Computed values

LAK on r2SCAN+rVV10 geometries run on γ-InSe (R3m) with Ge on 3.12% of the In sites (5.3×10²⁰ cm⁻³), bulk layered crystal, periodic array of neutral dopants, site beside 3 Se and 1 In (in its layer's upper half, along z), at the undoped r2SCAN+rVV10 lattice, site symmetry 3m, no spin-orbit coupling (remark: not checked against measurements; another form is close in energy, and other methods may prefer it) finished: doping-induced valence band edge shift (aligned at the host cores) = -0.016 eV, spectral weight retained by the valence band edge = 99 %, percentage contribution of germanium to the valence band maximum (VBM) = 0.5 %, minority-spin VBM minus majority-spin VBM = 0.016 eV
r²SCAN run on α-AlF3 [R-3c], interstitial Mn finished: distance between Mn and its nearest neighbor F in the +1 charge state = 2.10 angstrom
r²SCAN run on amorphous TiSi with one Ti atom replaced by Zn, site-averaged (remark: not checked against measurements; a learned potential made the glass; some hops differ from the host atom's; only 1 site gave a value; sites were chosen for an easy hop of the host's atom) finished: impurity–vacancy binding energy with a neighboring V_Ti (positive values mean attraction) = -0.31 eV, activation energy offset from titanium self-diffusion by vacancy hopping (migration energy difference minus vacancy binding energy) = -0.35 eV
transition-state theory on RPBE with PBEsol's prefactor run on single Bi atom adsorbed at a close-packed step of V(110) (remark: the same calculation in r2SCAN+rVV10 missed its lab check on barriers; the adatom is metastable, as it's lower once it enters or rearranges the surface) finished: per-path rate constant for interlayer hopping down the step at 25 °C = 0.00071 s⁻¹, per-path rate constant for interlayer hopping down the step at 100 °C = 0.86 s⁻¹, per-path rate constant for interlayer hopping down the step at 250 °C = 2800 s⁻¹, per-path rate constant for interlayer hopping down the step at 400 °C = 250000 s⁻¹
rev-vdW-DF2 run on SiH3CH3 adsorbed on Si-terminated PtSi(011) (axes b < a < c) precovered with 17.7 Pt per nm², 1.58 nm² cell (remark: an adsorbed state may be short-lived; it may split as it lands) finished: Bader charge on the adsorbate (net) = 0.08 e, work function shift upon adsorption = -0.33 eV, highest harmonic wavenumber of the adsorbate = 3023 1/cm
HSE06 ΔSCF on r2SCAN geometries run on amorphous Ga-Zn oxide (Ga:Zn = 5:1), O atom (neighbours Ga at 1.85 Å (which has 4 O), Ga at 1.94 Å (4 O), Ga at 2.05 Å (5 O); H at 2.25 Å; 2.25 Å from the defect) at interstitial H (charge -1; as H on metal; nearest metals Zn at 1.6 Å, Ga at 1.8 Å, Ga at 2.7 Å, Ga at 2.8 Å and Ga at 2.8 Å) (remark: not checked against measurements; a learned potential made the glass; usually not the lowest form at this charge; without the cell's charged background, about 0.2 eV higher per unit of positive charge) finished: ΔBE(O 1s) relative to the O mean in the defect-free film = -0.49 eV
r²SCAN run on bixbyite In2O3, N dopant on an O site paired with a W dopant on an In site, charge +2, C1 symmetry, local vibrational mode: the highest of 6, mainly a stretch of W-N finished: fractional contribution of the defect's nitrogen atom to the kinetic energy of the mode = 0.85, fractional contribution to the mode kinetic energy from a W neighbour 1.80 Å away from the N of the defect = 0.03, fractional contribution to the kinetic energy of the mode from one oxygen atom located 2.65 Å from the defect nitrogen = 0.03, fractional contribution to the kinetic energy of the mode from one oxygen atom located 2.87 Å from the defect nitrogen = 0.03, fraction of the mode's kinetic energy on a nearby O atom = 0.02, angle between ⟨111⟩ and the displacement of the defect N atom = 13 deg
transition-state theory with Eckart tunneling on PBE0-D3(BJ)//ωB97X-D3(BJ) run on gas-phase ligand exchange PtH(MeCp)(CH3)2 + AlH3 → PtH2(MeCp)(CH3) + AlH2(CH3) (remark: not checked against measurements) finished: log10(k∞/cm³ molecule⁻¹ s⁻¹) at 100 °C = -17.2, log10(k∞/cm³ molecule⁻¹ s⁻¹) at 200 °C = -16.5, log10(k∞/cm³ molecule⁻¹ s⁻¹) at 300 °C = -16.1, log10(k∞/cm³ molecule⁻¹ s⁻¹) at 400 °C = -15.7
r2SCAN+rVV10 on rescaled rev-vdW-DF2 geometries run on Ir_Ni defect 1.6 Å beneath the Ni/Si-terminated (010) surface of NiSi, shortest axis b, longest axis c (remark: the same calculation in rev-vdW-DF2 missed its lab check on pure metals) finished: Ir-for-Ni substitutional energy E_subst (reference states: pure solid Ir, pure ferromagnetic solid Ni) = -0.45 eV, energy change on moving the impurity to this site from an equivalent site 5.0 Å below the surface = -0.02 eV
r²SCAN run on P substituting for Mo at the coincidence interface of tetragonal MoSi2(110) with β-Si3N4(0001), one solute atom per 0.53 nm², matched at 3:1 surface cells, rotated by 29.9°, Si3N4 strained by 3.1% and 2.8% (remark: this method missed its lab check; an idealized interface, with no sites tried inside the Si3N4; the fracture surfaces are metastable) finished: Rice-Wang ΔW_sep per solute, solute retained on the cleaved MoSi2 surface (< 0 embrittling) = 0.12 eV, ΔW_sep (solute on the MoSi2 fracture surface) = 0.04 J/m2
binary-encounter-Bethe (BEB) theory on Hartree-Fock orbitals with an ωB97M-V threshold run on gaseous SOCl, name: chlorooxosulfur (remark: this method missed its lab check) finished: total electron-impact ionization cross section at the peak = 7.07 Å²
rev-vdW-DF2 run on bare Cu(111), band of the bend of CH bonded to two C and Ru (the 2nd highest in wavenumber of 6 such; one mode per cell) at the reacting site after the step RuCp2 → Ru(C5H5)* + C5H5*, 0.9 nm² cell (remark: such values missed their lab check in r2SCAN+rVV10; the product may have lower forms) finished: harmonic frequency = 1231 1/cm
r2SCAN+rVV10 run on non-crystalline Nb2O5, reaction Nb-O + HCl → Nb-Cl + H-O of one molecule with one Nb-O bond, in the reaction product formed at one typical 1.9 Å bond, where the attacked Nb had 6 O ligands and the departing O bound 3 Nb at 106° and 131° to that bond (remark: a learned potential made the glass; other bonds change too; the molecule falls apart with no barrier; the attacked bond doesn't fully break) finished: q_Bader(attacked Nb) = 2.73 e, QTAIM charge of the leaving O atom = -1.30 e, q_Bader(Cl of the molecule) = -0.61 e, net atomic charge of the transferred H from Bader analysis = 0.64 e
r2SCAN on HSE06 geometries run on wurtzite GaN [P63mc], Be on Ga's site next to Ca on Ga's site, charge -1, spin 1/2, about C1 symmetry, nucleus: N with 1 Be at 1.80 Å, 2 Ga at 1.96 to 1.98 Å and 1 Ca at 2.25 Å, with the most spin finished: CQ(¹⁴N) = 3.73 MHz, Voronoi spin population of the atom = 0.736 electrons
rev-vdW-DF2 run on (001) face of bare monoclinic ZrO2, ordered monolayer of the sulfonic acid C4H10O3S (R-SO3H → RSO3* + H*, R = butyl, H* on a surface anion), 2-molecule cell, 2.48 molecules/nm² (remark: not checked against measurements; the surface may rebuild to a lower form; includes a rearrangement of the surface) finished: reaction energy per molecule relative to the uncoated surface and gas-phase molecules (negative = favorable) = -3.00 eV, monolayer formation energy per unit area from the uncoated surface and the gas (negative if favourable) = -7.5 eV/nm²
HISS run on an In vacancy near the interface of HfO2 on In-terminated InAs(001), 0.2 Å into the InAs from interface 2, the lower cation-terminated (001) face of InAs against HfO2, at a site bonded to 2 As + 3 O, Fermi level at the VBM of InAs, against tetragonal In (remark: one site in one model; includes a wider rearrangement of the stack; the defect moves or rebonds away from this site; a hybrid's energy for a metal is a doubtful reference; not checked against measurements) finished: E_form(q = -1) = 3.21 eV, E_form(q = -2) = 4.03 eV
r2SCAN ΔSCF on r2SCAN+rVV10 geometries run on clean amorphous Al2O3, surface O atom (bonded to 2 Al, and to Zr of the adsorbate; 0.2 Å above the adsorbate-free surface's top heavy atom; one of 2 alike) beside reacted ZrCl4 (split into Cl3Zr (on Al and O) and Cl (on Al)), surface concentration Γ = 0.90 nm⁻² (remark: its lab check passed, but had no case like this; one small patch, and a learned potential made the glass; other products may be lower) finished: O 1s binding energy (referenced to the vacuum level of the adsorbate-free surface, calibrated to one measured line) = 537.22 eV, O 1s binding energy shift relative to the substrate peak = 0.35 eV, O 1s initial-state shift vs. the substrate line = 0.66 eV, relaxation contribution to the O 1s chemical shift with respect to the substrate peak = -0.31 eV
r²SCAN run on interstitial B in amorphous TaC, optimized from starting points in the largest free-volume pockets, avg. over sites (remark: a learned potential made the glass) finished: QB(B), relaxed site = 0.77 e, volume of the Bader basin of B at its resting site = 6.0 Å^3, local moment on the B atom at its resting site = 0 μB, nearest-neighbor distance of B in the relaxed structure = 1.56 angstrom
RPBE run on Al diffusion along the coincidence interface of Cu(111) with Al-terminated wurtzite AlN(0001), 13:9 supercell match, relative rotation 13.9°, with the strain (-2.2% and -2.2%) applied to AlN (remark: the same calculation in r2SCAN missed its lab check; an idealized interface) finished: [-101] diffusion activation energy, migration plus any defect formation = 1.62 eV, [1-21] diffusion activation energy, migration plus any defect formation = 1.62 eV, change in diffusion activation energy from bulk to boundary (direction of lowest activation energy) = -0.02 eV, difference between grain-boundary and bulk activation energies plus segregation energy (lowest-barrier direction) = -0.02 eV
binary-encounter-Bethe (BEB) theory on G0W0 levels//ωB97X-D3(BJ) run on gaseous GeH2(NH2), name: amidodihydridogermanium (remark: not checked against measurements) finished: position of the maximum in the electron ionisation cross-section = 63 eV
LAK ΔSCF on r2SCAN geometries run on amorphous phase of In-Ga-Zn-O with 4:2:3 cation stoichiometry, O atom (neighbours Ga at 1.83 Å (which has 4 O), Zn at 2.00 Å (4 O), In at 2.11 Å (5 O); 2.72 Å from the defect) at an O vacancy (charge 0; the missing O was bonded to 2 In and 2 Zn; nearest metals Zn at 1.8 Å, In at 1.9 Å, Zn at 2.1 Å, In at 2.4 Å and Ga at 3.4 Å) (remark: not checked against measurements; a learned potential made the glass) finished: ΔBE(O 1s) relative to the O mean in the defect-free film = -0.39 eV
PBEsol ΔSCF on r2SCAN geometries run on monoclinic HfO2(010) between Pt(111) electrodes, added O atom (bonded to 1 Pt at 2.00 Å and 2 Hf at 2.06 to 2.07 Å; 1.9 Å into the monoclinic HfO2(010) from the electrode's outer plane) at interstitial O (1.9 Å into the monoclinic HfO2(010) from the electrode's outer plane) in a stack (remark: atoms' shifts narrowly missed their lab check; one small model of the interface; the oxide's binding energies are probably too high) finished: O 1s BE (vs. EF, calibrated to one measured line) = 529.65 eV
r²SCAN run on V2AlC [P63/mmc, No. 194], vacancy-mediated migration of Zn, on the Al sublattice, in a pair with one Al vacancy (remark: this method missed its lab check; diffusion in real samples may be far faster) finished: activation energy of diffusion with equilibrium vacancies, referenced to bulk Al = 3.87 eV
r2SCAN on HSE06 geometries run on wurtzite AlN [P63mc], Ge on Al's site next to a vacancy of Al, charge 0, spin 1, about C1 symmetry, nucleus: Al with 4 N at 1.87 to 1.89 Å, 1.87 Å from the atom with the most spin, the higher in isotropic coupling's size of 2 such (remark: the isotropic part lacks core polarization) finished: isotropic component of the aluminum-27 hyperfine interaction = -14.5 MHz, ²⁷Al anisotropic hyperfine constant b (A∥ = a + 2b) = 0.41 MHz
r2SCAN+rVV10 run on organosilicate glass (SiCOH) with one methyl group to each Si (modelled as Si22C22O33H66), reaction Si-CH3 + H2S → Si-SH + CH4 of one molecule with one Si-CH3 bond, at one 1.85 Å bond picked as typical, with the attacked Si bonded to 3 O and 1 C, and the leaving C to 3 H and 1 Si at angles of 110°, 111° and 112° to the bond (remark: this method missed its lab check on reaction energies; the glass is a bond-switching model) finished: net reaction energy (zero at infinitely separated molecule and glass, byproduct evolved as free gas, exothermic negative) = -0.72 eV
DD-PBE0 on HSE06 geometries run on InGaZnO4 [P2/m, No. 10], W dopant on an In site paired with a Zn-on-Ga antisite, Ga and Zn ordered in rows, charge +1, spin 1/2, on the In site with 6 O at a mean 2.19 Å, about C1 symmetry, nucleus: W with 6 O at 1.87 to 2.07 Å, part of the defect and with the most spin (remark: transition-metal guests' couplings missed their lab check; the orbital term is left out, and may be large; the isotropic part lacks core polarization) finished: axial part b of the tungsten-183 hyperfine interaction (A∥ = a_iso + 2b) = -34.5 MHz
LAK on r2SCAN geometries run on crystalline germanium (Fd-3m) with 6.8×10²⁰ cm⁻³ of zinc impurities occupying 1.56% of the lattice sites, periodic dopants in the neutral charge state, undoped r2SCAN lattice vectors, spin-orbit effects omitted, bottom of the conduction band taken at L (remark: not checked against measurements; the Fermi level is uncertain) finished: depth of the Fermi level below the VBM = 0.438 eV, E_CBM − EF = 1.056 eV
ωB97X-D3(BJ) run on the transition state of the gas-phase abstraction Al(CH3)3 + NH2 → Al(CH2)(CH3)2 + NH3, doublet path finished: C-H distance (breaking bond) = 1.35 angstrom, Mayer bond order (MBO) of the C–H bond being broken = 0.52, incipient N–H bond distance = 1.40 angstrom, MBO(N···H) for the bond being formed = 0.35
r²SCAN run on N_O with added H near the a-SiO2/a-InGaZnO4 interface, at a depth of 1.1 Å in amorphous InGaZnO4 from interface 2 (remark: one site in one model; one charge is only metastable; the glass itself may hold the carrier; the same calculation in HSE06 missed its lab check) finished: Et − Ev (+1/0), a-InGaZnO4 = -0.44 eV
r2SCAN on r2SCAN+rVV10 geometries run on bare (111) face of Cu2O, surface O atom (bonded to 3 Cu, and to Al of the adsorbate; 0.4 Å below the adsorbate-free surface's top heavy atom) beside reacted AlEt3 (split into C4H10Al (on Cu and O) and C2H5O (with O from the slab, with no bond to the surface)), surface concentration Γ = 0.81 nm⁻² (remark: another termination may be more stable; the surface is metastable, as it has a lower form; other products may be lower) finished: O Bader charge (ground state) = -1.31 e, Bader charge on core-ionised O, counting the hole's positive charge = -0.85 e
r2SCAN with half a core hole run on In-Ga-O in the amorphous phase (In:Ga at. ratio 1:2), O atom (neighbours Ga at 1.82 Å (which has 3 O), Ga at 1.89 Å (5 O), In at 2.10 Å (6 O); 2.7 Å from the defect) at an O vacancy (charge 0; the missing O was bonded to 3 Ga; nearest metals Ga at 1.4 Å, Ga at 1.6 Å, Ga at 2.3 Å, In at 3.2 Å and In at 3.7 Å) (remark: such values missed their lab check; a learned potential made the glass; includes a lasting rearrangement of the glass) finished: change in oxygen K-edge X-ray absorption onset energy from that of the same atom without the defect = -0.24 eV, O K-edge absorption centroid shift relative to the same atom without the defect = 0.20 eV
r2SCAN+rVV10 on rev-vdW-DF2 geometries run on clean (110) facet of RuAl, ordered monolayer of the carboxylic acid C7H6O2 (R-COOH → RCOO* + ½ H2, R = phenyl), 2-molecule cell, 3.99 molecules/nm² (remark: this kind of calculation missed its lab check; r2SCAN+rVV10's magnetism here may be an artefact; such changes were mostly too negative) finished: ΔΦ = -1.58 eV